Relaxed structures from a DFT study of S substituting for Ir at the metastable form of the coincidence interface of IrAl(110) with O-terminated α-quartz SiO2(0001)

They can include metastable forms and reference structures, such as a clean host or a free molecule. Learned potentials proposed many of the starting structures, and made any amorphous part.

A slab (Al63Ir63O72Si30), relaxed in r2SCAN with the first 38 atoms held:
228
Lattice="0 8.4671 0 -14.9678 0 0 0 0 36.99" pbc="T T F"
Si -12.256 1.557 15.006
Si -9.775 5.786 15.06
Si -14.774 5.717 15.226
Si -7.332 1.705 15.258
Si -2.222 1.683 15.301
Si -4.748 5.97 15.283
O -13.635 0.93 15.491
O -1.036 4.882 15.821
O -11.019 5.281 15.92
O -5.954 1.797 16.132
O -8.52 5.962 16.1
O -3.39 6.124 16.163
O -8.517 1.455 16.341
O -11.308 1.643 16.339
O -3.344 1.231 16.429
O -0.981 1.627 16.401
O -5.862 5.511 16.428
O -13.757 5.891 16.5
Al -14.227 0.885 17.113
Al -2.142 5.131 17.144
Al -4.931 0.855 17.307
Al -7.631 5.021 17.32
Al -10.831 0.613 17.726
Al -10.921 5.033 17.654
Al -1.972 0.691 17.846
Al -7.91 0.736 17.88
Al -13.835 4.81 17.919
Ir -12.252 2.88 18.032
Al -4.904 4.964 17.968
Ir -9.26 7.102 18.038
Ir -6.34 2.924 18.108
Ir -0.523 2.973 18.095
Ir -9.247 3.054 18.079
Ir -3.344 3.057 18.126
Ir -12.515 7.248 18.087
Ir -3.443 7.165 18.106
Ir -0.326 7.245 18.101
Ir -6.288 7.28 18.102
O -8.825 2.951 6.51
O -11.393 7.229 6.538
O -6.11 7.229 6.506
O -13.981 2.893 6.642
O -3.603 3.05 6.627
O -1.386 7.301 6.617
O -4.644 2.227 7.547
O -7.115 6.481 7.525
O -12.214 6.389 7.646
O -2.3 6.43 7.622
O -9.701 2.215 7.65
O -14.851 2.111 7.752
Si -8.73 3.463 8.041
Si -11.305 7.661 8.094
Si -6.17 7.695 8.052
Si -13.902 3.36 8.189
Si -3.754 3.426 8.191
Si -1.388 7.649 8.197
O -6.809 0.614 8.501
O -9.349 4.847 8.515
O -12.013 0.506 8.651
O -14.561 4.718 8.695
O -4.458 4.767 8.685
O -2.091 0.485 8.782
O -7.457 3.128 8.977
O -9.995 7.358 8.989
O -12.625 3.031 9.117
O -5.003 7.325 9.104
O -0.15 7.267 9.156
O -2.622 3.029 9.272
Si -6.963 1.737 9.641
Si -9.468 5.979 9.655
Si -12.073 1.657 9.775
Si -14.564 5.891 9.801
Si -4.51 5.942 9.782
Si -2.114 1.63 9.911
O -10.605 1.93 10.392
O -5.558 2.005 10.403
O -13.078 6.162 10.366
O -8.035 6.237 10.366
O -3.053 6.184 10.441
O -0.652 1.861 10.55
O -8.055 1.227 10.713
O -10.539 5.474 10.755
O -13.095 1.181 10.942
O -0.587 5.446 11.013
O -5.549 5.531 10.953
O -3.148 1.18 11.081
Si -9.486 1.392 11.43
Si -11.978 5.677 11.452
Si -7.044 5.705 11.532
Si -4.632 1.498 11.631
Si -2.055 5.718 11.627
Si -14.517 1.445 11.661
O -9.902 8.417 12.017
O -12.433 4.271 12.089
O -7.54 4.275 12.091
O -5.274 0.185 12.31
O -2.62 4.383 12.342
O -0.016 0.108 12.436
O -9.353 2.455 12.638
O -11.88 6.801 12.605
O -14.396 2.652 12.726
O -1.999 6.883 12.741
O -4.548 2.645 12.77
O -7.026 6.761 12.762
Si -10.858 7.892 13.215
Si -13.34 3.731 13.311
Si -8.477 3.651 13.254
Si -6.182 7.95 13.445
Si -3.587 3.737 13.457
Si -1.028 7.92 13.506
O -11.646 0.684 13.802
O -9.444 4.783 13.838
O -14.136 4.961 13.961
O -7.189 0.518 14.16
O -1.986 0.582 14.169
O -4.54 4.838 14.159
O -12.412 3.056 14.429
O -9.993 7.245 14.399
O -7.553 3.095 14.464
O -2.668 3.043 14.6
O -5.19 7.35 14.59
O -0.245 7.177 14.693
Ir -9.375 0.669 20.046
Al -13.837 2.767 19.977
Al -10.838 2.795 20.022
Ir -12.36 4.906 20.049
Al -10.864 7.02 19.958
Al -1.871 7.023 20.028
Ir -12.339 0.677 20.077
Ir -6.379 0.693 20.109
Ir -3.387 0.686 20.082
Ir -0.4 0.716 20.089
Al -7.86 2.807 20.064
Al -4.869 2.785 20.084
Al -1.899 2.817 20.117
Ir -9.378 4.922 20.075
Ir -6.382 4.92 20.093
Ir -3.371 4.94 20.133
Ir -0.376 4.912 20.075
Al -13.871 7.045 20.097
Al -7.861 7.014 20.053
Al -4.877 7.047 20.109
Al -13.846 0.695 22.132
Al -10.878 0.682 22.128
Al -7.877 0.685 22.14
Al -1.891 0.692 22.137
Al -13.866 4.91 22.123
Al -10.855 4.917 22.123
Al -7.893 4.92 22.143
Al -4.877 0.689 22.164
Ir -12.359 2.804 22.173
Ir -9.373 2.783 22.177
Ir -6.375 2.801 22.208
Ir -3.389 2.802 22.217
Ir -0.378 2.794 22.195
Al -4.88 4.922 22.154
Al -1.868 4.922 22.162
Ir -12.355 7.013 22.172
Ir -9.38 7.04 22.173
Ir -6.385 7.028 22.197
Ir -3.373 7.034 22.208
Ir -0.392 7.042 22.182
Ir -12.359 0.674 24.262
Ir -9.377 0.675 24.27
Ir -6.379 0.674 24.275
Ir -3.38 0.672 24.283
Ir -0.386 0.675 24.263
Al -13.867 2.794 24.306
Al -10.867 2.791 24.299
Al -7.875 2.794 24.284
Al -4.869 2.795 24.346
Al -1.878 2.796 24.307
Ir -12.361 4.909 24.267
Ir -9.377 4.91 24.264
Ir -6.381 4.913 24.277
Ir -3.374 4.917 24.287
Ir -0.383 4.913 24.271
Al -13.859 7.031 24.275
Al -10.866 7.033 24.286
Al -7.887 7.034 24.289
Al -4.883 7.033 24.29
Al -1.872 7.033 24.309
Al -13.865 0.684 26.389
Al -10.86 0.687 26.443
Al -7.872 0.676 26.401
Al -4.907 0.698 26.416
Al -1.859 0.68 26.399
Ir -12.362 2.766 26.375
Ir -9.343 2.792 26.372
Ir -6.409 2.796 26.392
Ir -3.355 2.782 26.407
Ir -0.393 2.799 26.391
Al -13.832 4.91 26.385
Al -10.891 4.91 26.387
Al -7.884 4.928 26.392
Al -4.876 4.905 26.374
Al -1.874 4.916 26.42
Ir -9.387 7.044 26.365
Ir -6.377 7.045 26.368
Ir -0.358 7.028 26.366
Ir -12.37 7.062 26.361
Ir -3.397 7.052 26.365
Ir -0.37 0.666 28.41
Ir -12.37 4.91 28.398
Ir -3.393 4.947 28.413
Ir -0.329 4.946 28.401
Ir -9.37 4.988 28.407
Ir -6.396 4.971 28.402
Ir -9.354 0.615 28.499
Ir -6.373 0.633 28.518
Ir -12.375 0.724 28.503
Ir -3.401 0.685 28.454
Al -10.779 2.868 28.541
Al -1.968 7.038 28.537
Al -4.902 2.867 28.572
Al -10.9 6.98 28.556
Al -7.867 7.049 28.62
Al -4.879 6.977 28.557
Al -13.992 2.804 28.659
Al -13.81 7.037 28.737
Ir -7.888 2.782 28.822
Ir -1.855 2.835 29.095
Al -4.873 0.63 30.425
Al -10.856 0.69 30.362
Al -7.881 4.586 30.354
Al -1.837 4.951 30.391
Al -1.803 0.763 30.473
Ir -0.606 7.083 30.477

A slab (Al63Ir62O72SSi30), relaxed in r2SCAN with the first 38 atoms held:
228
Lattice="0 8.4671 0 -14.9678 0 0 0 0 36.99" pbc="T T F"
Si -12.256 1.557 15.006
Si -9.775 5.786 15.06
Si -14.774 5.717 15.226
Si -7.332 1.705 15.258
Si -2.222 1.683 15.301
Si -4.748 5.97 15.283
O -13.635 0.93 15.491
O -1.036 4.882 15.821
O -11.019 5.281 15.92
O -5.954 1.797 16.132
O -8.52 5.962 16.1
O -3.39 6.124 16.163
O -8.517 1.455 16.341
O -11.308 1.643 16.339
O -3.344 1.231 16.429
O -0.981 1.627 16.401
O -5.862 5.511 16.428
O -13.757 5.891 16.5
Al -14.227 0.885 17.113
Al -2.142 5.131 17.144
Al -4.931 0.855 17.307
Al -7.631 5.021 17.32
Al -10.831 0.613 17.726
Al -10.921 5.033 17.654
Al -1.972 0.691 17.846
Al -7.91 0.736 17.88
Al -13.835 4.81 17.919
Ir -12.252 2.88 18.032
Al -4.904 4.964 17.968
Ir -9.26 7.102 18.038
Ir -6.34 2.924 18.108
Ir -0.523 2.973 18.095
Ir -9.247 3.054 18.079
Ir -3.344 3.057 18.126
Ir -12.515 7.248 18.087
Ir -3.443 7.165 18.106
Ir -0.326 7.245 18.101
Ir -6.288 7.28 18.102
O -8.829 2.945 6.505
O -11.392 7.227 6.53
O -6.118 7.217 6.501
O -13.981 2.883 6.635
O -3.606 3.039 6.622
O -1.388 7.293 6.609
O -4.643 2.214 7.544
O -7.119 6.469 7.524
O -9.703 2.207 7.645
O -12.212 6.383 7.636
O -2.298 6.42 7.616
O -14.849 2.102 7.748
Si -8.731 3.454 8.037
Si -6.172 7.683 8.047
Si -11.304 7.655 8.087
Si -13.899 3.351 8.181
Si -3.754 3.413 8.187
Si -1.386 7.639 8.189
O -6.81 0.602 8.497
O -9.351 4.837 8.514
O -12.014 0.496 8.649
O -14.559 4.71 8.687
O -4.461 4.752 8.683
O -2.091 0.474 8.778
O -7.457 3.118 8.97
O -9.992 7.351 8.981
O -12.621 3.024 9.107
O -5.001 7.313 9.095
O -0.145 7.259 9.144
O -2.62 3.019 9.266
Si -6.961 1.729 9.634
Si -9.464 5.974 9.649
Si -12.069 1.652 9.769
Si -14.558 5.884 9.791
Si -4.508 5.932 9.776
Si -2.111 1.62 9.905
O -10.6 1.924 10.382
O -5.555 1.996 10.394
O -13.073 6.154 10.356
O -8.029 6.232 10.356
O -3.05 6.171 10.432
O -0.649 1.847 10.544
O -8.051 1.222 10.711
O -10.533 5.474 10.754
O -13.089 1.183 10.94
O -0.581 5.444 11.004
O -5.545 5.528 10.951
O -3.145 1.173 11.076
Si -9.482 1.391 11.426
Si -11.973 5.679 11.448
Si -7.041 5.705 11.527
Si -4.628 1.5 11.626
Si -2.048 5.72 11.62
Si -14.511 1.447 11.658
O -9.899 8.419 12.016
O -12.424 4.275 12.092
O -7.538 4.279 12.092
O -5.269 0.194 12.318
O 0.001 0.116 12.447
O -2.605 4.393 12.353
O -9.352 2.459 12.629
O -11.881 6.809 12.595
O -14.396 2.664 12.712
O -1.991 6.9 12.719
O -4.541 2.658 12.751
O -7.024 6.768 12.752
Si -10.858 7.894 13.212
Si -13.338 3.735 13.308
Si -8.476 3.652 13.252
Si -6.181 7.952 13.444
Si -3.583 3.742 13.454
Si -1.024 7.925 13.503
O -11.644 0.686 13.803
O -9.444 4.781 13.839
O -14.133 4.964 13.961
O -7.191 0.517 14.161
O -1.986 0.583 14.168
O -4.54 4.839 14.159
O -12.416 3.054 14.428
O -9.995 7.243 14.396
O -7.552 3.093 14.461
O -2.672 3.041 14.599
O -5.192 7.349 14.588
O -0.252 7.175 14.692
Ir -9.373 0.668 20.046
Al -13.835 2.766 19.978
Al -10.836 2.794 20.022
Ir -12.358 4.901 20.046
Al -10.862 7.018 19.956
Al -1.871 7.019 20.026
Ir -12.336 0.675 20.074
Ir -6.378 0.691 20.108
Ir -3.385 0.682 20.083
Ir -0.397 0.714 20.09
Al -7.861 2.805 20.064
Al -4.868 2.781 20.081
Al -1.895 2.813 20.117
Ir -9.379 4.92 20.077
Ir -6.382 4.917 20.093
Ir -3.367 4.936 20.134
Ir -0.373 4.907 20.081
Al -13.871 7.041 20.095
Al -7.858 7.012 20.052
Al -4.876 7.043 20.11
Al -13.839 0.693 22.13
Al -10.874 0.683 22.127
Al -7.876 0.683 22.14
Al -1.888 0.687 22.137
Al -13.857 4.907 22.13
Al -10.856 4.914 22.131
Al -7.894 4.917 22.145
Al -4.88 4.918 22.149
Al -4.875 0.682 22.164
Ir -12.355 2.805 22.172
Ir -9.373 2.781 22.181
Ir -6.375 2.797 22.204
Ir -3.387 2.795 22.21
Ir -0.369 2.787 22.201
Al -1.857 4.915 22.17
Ir -12.349 7.008 22.159
Ir -9.377 7.039 22.173
Ir -6.384 7.025 22.197
Ir -3.368 7.028 22.21
Ir -0.389 7.04 22.181
Ir -12.349 0.674 24.244
Al -13.859 7.02 24.249
Ir -9.371 0.682 24.281
Ir -6.383 0.665 24.272
Ir -3.375 0.665 24.284
Ir -0.376 0.67 24.271
Al -13.836 2.8 24.318
Al -10.876 2.796 24.315
Al -7.876 2.794 24.284
Al -4.874 2.785 24.326
Al -1.874 2.789 24.291
Ir -12.352 4.91 24.268
Ir -9.377 4.905 24.271
Ir -6.384 4.912 24.269
Ir -3.375 4.898 24.276
Ir -0.364 4.905 24.28
Al -10.848 7.031 24.273
Al -7.891 7.03 24.294
Al -4.878 7.024 24.288
Al -1.867 7.019 24.311
Ir -12.381 7.085 26.288
Al -13.873 0.713 26.396
Al -10.854 0.709 26.436
Al -7.872 0.679 26.431
Al -4.919 0.682 26.392
Al -1.846 0.66 26.398
Ir -9.337 2.814 26.395
Ir -6.399 2.787 26.368
Ir -3.345 2.768 26.403
Ir -0.397 2.81 26.387
Ir -12.34 2.858 26.422
Al -7.893 4.928 26.397
Al -4.881 4.892 26.355
Al -1.864 4.914 26.397
Ir -9.385 7.044 26.371
Ir -6.378 7.033 26.368
Ir -3.396 7.02 26.356
Ir -0.351 7.004 26.363
Al -13.765 4.938 26.53
Al -10.89 4.939 26.458
Ir -3.421 0.572 28.407
Ir -6.391 4.928 28.381
Ir -3.392 4.95 28.394
Ir -0.433 0.528 28.482
Ir -9.368 0.552 28.521
Ir -6.328 0.632 28.531
Ir -12.377 0.856 28.48
Al -4.887 2.837 28.544
Ir -0.361 4.89 28.503
Ir -9.333 5.084 28.486
Al -11.046 6.983 28.514
Al -14.113 2.662 28.619
Al -10.695 2.804 28.563
Al -4.9 6.941 28.562
Ir -13.586 6.971 28.608
Al -1.861 6.966 28.553
Al -7.808 7.055 28.653
Ir -7.883 2.735 28.819
Ir -1.924 2.734 28.841
Al -13.083 5.02 29.714
S -10.99 4.33 30.289
Al -10.895 0.697 30.389
Al -2.015 0.942 30.427
Al -7.75 4.473 30.401
Al -1.984 4.561 30.364
Al -4.831 0.605 30.496

A slab (Al63Ir63O72Si30), relaxed in r2SCAN with the first 38 atoms held:
228
Lattice="0 8.4671 0 -14.9678 0 0 0 0 36.99" pbc="T T F"
Si -12.256 1.557 15.006
Si -9.775 5.786 15.06
Si -14.774 5.717 15.226
Si -7.332 1.705 15.258
Si -2.222 1.683 15.301
Si -4.748 5.97 15.283
O -13.635 0.93 15.491
O -1.036 4.882 15.821
O -11.019 5.281 15.92
O -5.954 1.797 16.132
O -8.52 5.962 16.1
O -3.39 6.124 16.163
O -8.517 1.455 16.341
O -11.308 1.643 16.339
O -3.344 1.231 16.429
O -0.981 1.627 16.401
O -5.862 5.511 16.428
O -13.757 5.891 16.5
Al -14.227 0.885 17.113
Al -2.142 5.131 17.144
Al -4.931 0.855 17.307
Al -7.631 5.021 17.32
Al -10.831 0.613 17.726
Al -10.921 5.033 17.654
Al -1.972 0.691 17.846
Al -7.91 0.736 17.88
Al -13.835 4.81 17.919
Ir -12.252 2.88 18.032
Al -4.904 4.964 17.968
Ir -9.26 7.102 18.038
Ir -6.34 2.924 18.108
Ir -0.523 2.973 18.095
Ir -9.247 3.054 18.079
Ir -3.344 3.057 18.126
Ir -12.515 7.248 18.087
Ir -3.443 7.165 18.106
Ir -0.326 7.245 18.101
Ir -6.288 7.28 18.102
O -8.826 2.95 6.509
O -11.395 7.229 6.536
O -6.111 7.232 6.504
O -13.983 2.894 6.641
O -3.607 3.051 6.625
O -1.389 7.302 6.616
O -4.646 2.228 7.547
O -7.116 6.483 7.523
O -9.701 2.216 7.65
O -12.216 6.389 7.645
O -2.302 6.43 7.621
O -14.852 2.111 7.751
Si -8.729 3.463 8.039
Si -11.306 7.661 8.092
Si -6.17 7.697 8.05
Si -13.903 3.359 8.188
Si -3.754 3.426 8.19
Si -1.389 7.649 8.196
O -6.81 0.615 8.501
O -9.347 4.849 8.512
O -12.014 0.506 8.649
O -14.562 4.718 8.694
O -4.457 4.768 8.684
O -2.092 0.485 8.782
O -7.457 3.129 8.975
O -9.995 7.359 8.987
O -12.626 3.03 9.115
O -5.003 7.326 9.102
O -0.151 7.267 9.154
O -2.621 3.03 9.269
Si -6.964 1.739 9.64
Si -9.469 5.979 9.652
Si -12.074 1.657 9.774
Si -14.566 5.89 9.8
Si -4.511 5.943 9.781
Si -2.114 1.631 9.91
O -10.607 1.929 10.391
O -5.559 2.007 10.403
O -13.082 6.162 10.367
O -8.038 6.238 10.367
O -3.056 6.187 10.442
O -0.652 1.862 10.548
O -8.055 1.23 10.713
O -10.542 5.472 10.749
O -13.096 1.18 10.94
O -0.59 5.446 11.011
O -5.552 5.531 10.95
O -3.148 1.183 11.08
Si -9.487 1.393 11.43
Si -11.979 5.677 11.451
Si -7.046 5.705 11.532
Si -4.633 1.499 11.631
Si -2.058 5.717 11.627
Si -14.518 1.444 11.659
O -9.902 8.418 12.017
O -12.434 4.271 12.089
O -7.541 4.275 12.091
O -5.276 0.184 12.307
O -2.624 4.381 12.339
O -0.02 0.107 12.432
O -9.355 2.456 12.637
O -11.878 6.801 12.603
O -14.396 2.65 12.725
O -1.999 6.88 12.744
O -4.549 2.642 12.773
O -7.026 6.76 12.763
Si -10.858 7.892 13.214
Si -13.34 3.73 13.31
Si -8.477 3.652 13.254
Si -6.182 7.95 13.444
Si -3.588 3.736 13.457
Si -1.029 7.92 13.506
O -11.648 0.683 13.802
O -9.444 4.784 13.837
O -14.138 4.959 13.962
O -7.188 0.519 14.159
O -1.986 0.582 14.169
O -4.54 4.838 14.159
O -12.411 3.055 14.428
O -9.993 7.245 14.399
O -7.554 3.095 14.464
O -2.667 3.043 14.599
O -5.19 7.35 14.589
O -0.243 7.177 14.692
Ir -9.372 0.671 20.04
Al -13.839 2.768 19.974
Al -10.836 2.798 20.016
Ir -12.361 4.907 20.039
Al -10.863 7.022 19.955
Al -1.872 7.022 20.031
Ir -12.34 0.678 20.069
Ir -6.372 0.694 20.111
Ir -3.384 0.683 20.091
Ir -0.403 0.716 20.093
Al -7.855 2.808 20.062
Al -4.865 2.784 20.084
Al -1.901 2.816 20.118
Ir -9.374 4.925 20.069
Ir -6.376 4.92 20.095
Ir -3.367 4.939 20.141
Ir -0.38 4.91 20.081
Al -13.876 7.045 20.096
Al -7.854 7.016 20.052
Al -4.873 7.046 20.113
Al -13.847 0.694 22.129
Al -10.876 0.688 22.117
Al -7.87 0.689 22.137
Al -13.867 4.915 22.122
Al -10.856 4.923 22.114
Al -7.888 4.924 22.139
Al -4.872 0.686 22.178
Al -1.891 0.689 22.151
Ir -12.361 2.81 22.153
Ir -9.369 2.788 22.161
Ir -6.367 2.803 22.208
Ir -3.388 2.798 22.226
Ir -0.381 2.792 22.2
Al -4.873 4.923 22.161
Al -1.864 4.92 22.184
Ir -12.354 7.015 22.152
Ir -9.375 7.047 22.162
Ir -6.377 7.03 22.203
Ir -3.368 7.032 22.226
Ir -0.396 7.044 22.19
Ir -12.355 0.678 24.23
Ir -12.362 4.917 24.24
Ir -9.376 4.916 24.239
Ir -9.37 0.698 24.258
Ir -6.38 0.674 24.285
Ir -3.375 0.669 24.312
Ir -0.383 0.672 24.284
Al -13.859 2.799 24.278
Al -10.87 2.802 24.27
Al -7.865 2.803 24.268
Al -1.88 2.793 24.311
Ir -6.374 4.919 24.277
Ir -3.377 4.903 24.309
Ir -0.37 4.911 24.29
Al -13.86 7.028 24.261
Al -10.859 7.044 24.258
Al -7.89 7.042 24.285
Al -4.873 7.032 24.308
Al -1.868 7.023 24.338
Al -4.875 2.791 24.356
Ir -12.362 2.85 26.331
Ir -9.335 2.85 26.342
Ir -12.386 7.092 26.305
Ir -9.389 7.054 26.325
Al -13.858 0.714 26.402
Al -10.853 0.712 26.413
Al -7.893 0.695 26.422
Al -4.922 0.697 26.422
Al -1.838 0.666 26.437
Ir -6.42 2.804 26.403
Ir -3.345 2.776 26.444
Ir -0.383 2.812 26.387
Al -4.9 4.902 26.409
Al -1.851 4.913 26.437
Al -10.927 4.98 26.392
Al -7.863 4.952 26.366
Ir -6.379 7.047 26.381
Ir -3.395 7.024 26.396
Ir -0.344 7.001 26.395
Al -13.758 4.939 26.516
Al -10.865 2.95 28.317
Ir -9.388 5.077 28.34
Ir -6.462 4.929 28.445
Ir -3.382 4.943 28.433
Ir -0.374 0.498 28.501
Ir -9.389 0.554 28.476
Ir -3.428 0.583 28.452
Ir -6.372 0.655 28.538
Ir -12.345 0.822 28.465
Ir -0.287 4.9 28.515
Al -14.063 2.665 28.622
Al -4.933 2.855 28.572
Al -4.933 6.934 28.584
Al -11.006 6.999 28.605
Al -1.856 6.961 28.582
Al -7.862 7.066 28.632
Ir -13.513 6.885 28.672
Ir -1.853 2.729 28.825
Ir -8.01 2.747 28.87
Al -12.764 4.952 29.867
Al -1.946 0.955 30.416
Al -10.742 1.464 30.357
Al -8.09 4.555 30.399
Al -1.917 4.554 30.357
Al -4.88 0.617 30.486
Ir -10.615 3.876 30.481

A slab (Al63Ir62O72SSi30), relaxed in r2SCAN with the first 38 atoms held:
228
Lattice="0 8.4671 0 -14.9678 0 0 0 0 36.99" pbc="T T F"
Si -12.256 1.557 15.006
Si -9.775 5.786 15.06
Si -14.774 5.717 15.226
Si -7.332 1.705 15.258
Si -2.222 1.683 15.301
Si -4.748 5.97 15.283
O -13.635 0.93 15.491
O -1.036 4.882 15.821
O -11.019 5.281 15.92
O -5.954 1.797 16.132
O -8.52 5.962 16.1
O -3.39 6.124 16.163
O -8.517 1.455 16.341
O -11.308 1.643 16.339
O -3.344 1.231 16.429
O -0.981 1.627 16.401
O -5.862 5.511 16.428
O -13.757 5.891 16.5
Al -14.227 0.885 17.113
Al -2.142 5.131 17.144
Al -4.931 0.855 17.307
Al -7.631 5.021 17.32
Al -10.831 0.613 17.726
Al -10.921 5.033 17.654
Al -1.972 0.691 17.846
Al -7.91 0.736 17.88
Al -13.835 4.81 17.919
Ir -12.252 2.88 18.032
Al -4.904 4.964 17.968
Ir -9.26 7.102 18.038
Ir -6.34 2.924 18.108
Ir -0.523 2.973 18.095
Ir -9.247 3.054 18.079
Ir -3.344 3.057 18.126
Ir -12.515 7.248 18.087
Ir -3.443 7.165 18.106
Ir -0.326 7.245 18.101
Ir -6.288 7.28 18.102
O -8.826 2.95 6.507
O -11.392 7.231 6.534
O -6.113 7.228 6.503
O -13.981 2.891 6.639
O -3.607 3.045 6.625
O -1.388 7.3 6.614
O -4.645 2.222 7.548
O -7.116 6.477 7.522
O -9.701 2.213 7.647
O -12.212 6.388 7.64
O -2.299 6.427 7.62
O -14.849 2.108 7.751
Si -8.729 3.459 8.039
Si -6.17 7.691 8.05
Si -11.304 7.66 8.091
Si -13.9 3.357 8.186
Si -3.754 3.421 8.19
Si -1.387 7.646 8.194
O -6.811 0.609 8.502
O -9.349 4.843 8.515
O -12.013 0.502 8.652
O -14.559 4.716 8.692
O -4.457 4.763 8.684
O -2.09 0.481 8.781
O -7.456 3.125 8.973
O -9.992 7.356 8.984
O -12.622 3.029 9.112
O -5.002 7.321 9.1
O -0.147 7.264 9.15
O -2.62 3.026 9.268
Si -6.962 1.735 9.639
Si -9.466 5.977 9.652
Si -12.07 1.656 9.773
Si -14.562 5.889 9.797
Si -4.509 5.939 9.78
Si -2.112 1.627 9.909
O -10.602 1.928 10.388
O -5.555 2.003 10.399
O -13.077 6.16 10.364
O -8.033 6.236 10.363
O -3.053 6.181 10.439
O -0.65 1.858 10.547
O -8.052 1.229 10.715
O -10.537 5.475 10.753
O -13.092 1.183 10.942
O -0.586 5.445 11.008
O -5.548 5.529 10.951
O -3.146 1.179 11.08
Si -9.484 1.393 11.43
Si -11.976 5.678 11.45
Si -7.043 5.705 11.53
Si -4.63 1.499 11.629
Si -2.053 5.719 11.625
Si -14.514 1.446 11.659
O -9.901 8.418 12.017
O -12.43 4.272 12.09
O -7.54 4.276 12.092
O -5.273 0.188 12.311
O -2.616 4.386 12.345
O -0.011 0.111 12.438
O -9.355 2.457 12.636
O -11.879 6.804 12.602
O -14.396 2.656 12.721
O -1.996 6.888 12.735
O -4.545 2.648 12.765
O -7.025 6.763 12.759
Si -10.858 7.893 13.214
Si -13.339 3.732 13.31
Si -8.476 3.652 13.254
Si -6.181 7.951 13.444
Si -3.586 3.739 13.456
Si -1.026 7.922 13.505
O -11.646 0.684 13.802
O -9.444 4.783 13.838
O -14.136 4.961 13.961
O -7.189 0.518 14.16
O -1.986 0.582 14.169
O -4.539 4.838 14.159
O -12.413 3.055 14.429
O -9.993 7.245 14.398
O -7.553 3.094 14.463
O -2.669 3.042 14.599
O -5.19 7.35 14.588
O -0.246 7.177 14.692
Ir -9.374 0.672 20.044
Al -13.837 2.769 19.976
Al -10.836 2.798 20.019
Ir -12.359 4.909 20.047
Al -10.863 7.023 19.959
Al -1.871 7.026 20.029
Ir -12.341 0.679 20.078
Ir -6.374 0.694 20.109
Ir -3.383 0.686 20.087
Ir -0.4 0.719 20.088
Al -7.857 2.807 20.063
Al -4.868 2.784 20.084
Al -1.899 2.817 20.116
Ir -9.375 4.925 20.072
Ir -6.38 4.922 20.091
Ir -3.371 4.941 20.133
Ir -0.377 4.914 20.072
Al -13.872 7.049 20.098
Al -7.859 7.018 20.055
Al -4.875 7.049 20.11
Al -13.852 0.696 22.143
Al -10.882 0.686 22.128
Al -7.871 0.687 22.136
Al -13.867 4.917 22.116
Al -10.85 4.924 22.117
Al -7.885 4.924 22.141
Al -4.866 0.689 22.174
Al -1.888 0.692 22.15
Ir -12.357 2.81 22.167
Ir -9.369 2.787 22.169
Ir -6.369 2.801 22.205
Ir -3.387 2.801 22.217
Ir -0.377 2.79 22.19
Al -4.881 4.922 22.154
Al -1.867 4.923 22.159
Ir -12.355 7.02 22.174
Ir -9.379 7.045 22.174
Ir -6.378 7.03 22.198
Ir -3.371 7.034 22.215
Ir -0.394 7.051 22.181
Ir -0.38 4.911 24.244
Ir -12.363 0.691 24.27
Ir -9.376 0.682 24.258
Ir -6.37 0.676 24.27
Ir -3.369 0.673 24.31
Ir -0.39 0.68 24.289
Al -13.853 2.796 24.284
Al -10.851 2.799 24.282
Al -7.874 2.802 24.273
Al -1.881 2.788 24.302
Ir -12.356 4.912 24.255
Ir -9.372 4.922 24.255
Ir -6.373 4.911 24.275
Ir -3.376 4.904 24.286
Al -13.865 7.043 24.272
Al -10.884 7.046 24.297
Al -7.876 7.034 24.287
Al -4.871 7.031 24.304
Al -1.871 7.036 24.31
Al -4.865 2.789 24.353
Ir -0.38 2.823 26.342
Al -10.866 0.697 26.428
Al -7.879 0.673 26.353
Al -4.894 0.675 26.435
Ir -12.339 2.79 26.368
Ir -9.342 2.809 26.366
Ir -6.414 2.787 26.38
Ir -3.354 2.763 26.432
Al -13.827 4.938 26.362
Al -10.872 4.938 26.368
Al -7.874 4.931 26.387
Al -4.864 4.903 26.4
Al -1.912 4.909 26.409
Ir -6.365 7.036 26.361
Ir -3.366 7.034 26.374
Ir -0.381 7.025 26.355
Ir -12.397 7.086 26.376
Ir -9.391 7.053 26.353
Al -13.899 0.682 26.461
Al -1.817 0.701 26.575
Ir -9.343 0.635 28.449
Ir -0.374 4.915 28.404
Ir -12.371 4.977 28.418
Ir -9.362 5.023 28.403
Ir -6.403 4.993 28.41
Ir -6.444 0.615 28.457
Ir -3.486 0.632 28.535
Al -13.766 2.926 28.489
Al -5 2.87 28.539
Ir -3.353 4.902 28.481
Ir -12.306 0.812 28.595
Al -10.755 2.928 28.566
Al -10.932 7.033 28.55
Al -4.849 6.962 28.6
Al -7.879 7.056 28.614
Al -1.837 7.092 28.574
Ir -1.267 2.238 28.834
Ir -7.892 2.788 28.849
Ir -14.177 7.344 28.818
S -14.574 0.889 29.708
Al -1.804 4.225 30.242
Al -13.812 5.526 30.317
Al -10.692 0.722 30.411
Al -7.889 4.596 30.361
Al -5.23 0.812 30.479
Al -2.979 1.931 30.608
